Relaxed structures from a DFT study of the gas-phase oxygen transfer Pt(CH3)2(CO) + N2O → PtO(CH3)2(CO) + N2

They can include metastable forms and fragments. Learned potentials proposed many of the starting structures.

A free molecule (3 C, 6 H, 2 O and 1 Pt atoms, singlet), relaxed in ωB97X-D3(BJ):
12
pbc="F F F"
Pt -0.813 0.366 0.559
C 1.208 0.706 0.731
H 1.756 0.294 -0.126
H 1.387 1.785 0.821
H 1.491 0.19 1.658
C -0.594 -1.361 -0.534
H -1.468 -1.49 -1.186
H 0.329 -1.343 -1.128
H -0.556 -2.156 0.221
C -0.738 1.319 -1.104
O -0.749 1.92 -2.072
O -1.254 -0.229 2.159

A free molecule (3 C, 6 H, 2 O and 1 Pt atoms, triplet), relaxed in ωB97X-D3(BJ):
12
pbc="F F F"
Pt 0.552 -0.491 0.348
C -0.931 -1.232 -0.882
H -0.711 -0.953 -1.924
H -0.987 -2.328 -0.813
H -1.905 -0.8 -0.606
C -0.311 1.363 -0.013
H 0.356 2.224 0.151
H -1.163 1.461 0.686
H -0.715 1.425 -1.033
C 1.856 0.437 1.549
O 2.546 1.032 2.217
O 1.414 -2.136 0.321

The reactants' complex (3 C, 6 H, 2 N, 2 O and 1 Pt atoms, singlet), relaxed in ωB97X-D3(BJ):
14
pbc="F F F"
Pt -0.065 0.132 0.584
C 1.818 0.854 0.395
H 2.477 0.031 0.078
H 2.203 1.284 1.33
H 1.819 1.628 -0.386
C 0.029 -0.387 -1.413
H -0.767 0.133 -1.981
H 0.981 -0.149 -1.91
H -0.131 -1.477 -1.533
C -0.127 0.624 2.438
O -0.121 0.933 3.534
N -3.114 -1.623 -1.353
N -2.71 -1.211 -0.405
O -2.292 -0.771 0.622
